DFT results

At the r2SCAN level, Sc2SnN in P-3m1 shows an atomic volume of 17.1 Å^3/atom.